Calculated properties

* MnCo5Sb (P4/mmm): LDA ΔEf 0.0 eV per atom
* Cu2SnIn (P-3m1), P-3m1 ordered phase, 75% dissimilar pairs: BEEF-vdW (remark: doubtful: it includes the strain energy of another functional's geometry) ΔEf 0.1 eV per atom
* BiSnAu (P3m1): MACE-MPA-0 (machine-learned potential) ΔEf -0.1 eV per atom
* ZrSi5N8 (F-43m): SevenNet-0+D3(BJ) (machine-learned potential) ΔEf -1.1 eV per atom
* Zr2CoNiPb2 (P-4m2): MACE-MPA-0 (machine-learned potential) ΔEf -0.3 eV per atom
* Ti5Ru3 (Im-3m): WC ΔEf -0.5 eV per atom
* BiGa2Sr2 (Cmmm): MACE-MPA-0 (machine-learned potential) ΔEf -0.6 eV per atom
* CdSc2SnO6 (R3): MS-B86bl (remark: doubtful: it includes the strain energy of another functional's geometry) ΔEf -2.4 eV per atom